First-principles data

1. Hf4Al3C6 (P6_3/mmc): DFT (r2SCAN) volumetric mass density 9.25 g/cm^3, formation energy with respect to competing phases -1 meV atom⁻¹, cohesive energy per atom 7.07 eV atom⁻¹, D(EF) 0.06 per eV per atom
2. epsilon-Ti2N (P42/mnm), (211) surface: DFT (r2SCAN) vacuum work function 3.36 eV
3. (100)-oriented Cd3BeS4 surface (P-43m): r2SCAN+rVV10 E_surf 0.83 J/m^2
4. CaMgZnP2 (P3m1): DFT (r2SCAN) volumetric mass density 3.16 g/cm^3, formation energy with respect to competing phases 0 meV atom⁻¹, cohesive energy per atom 3.41 eV atom⁻¹
5. Zn2InGaO5 (P63/mmc), (11-20) surface: the study of adsorption in HSE06+D4 (starting from r2SCAN's structures) E_ads(H) from HSE06+D4 -0.449 eV
6. Ho5V2O12 (C2/m): r2SCAN+rVV10 (remark: or more) effective electron mass mn* in the direction of largest mass 50 m0, highest hole effective mass in any crystal direction 50 m0
7. Cs4MgBr6 (R-3c): r2SCAN+rVV10 volume 39.4 Å³/atom
8. Sc2CuSi3 (Fmmm): DFT (r2SCAN) mean E_vac for a set of vacancies 1.40 eV